First-principles data

Within r2SCAN, RbZrTi4NbSi10As2 (Imm2) (anion: As) is found to have an energy of hydrolysis to AsH3 of -1.33 eV per H₂O.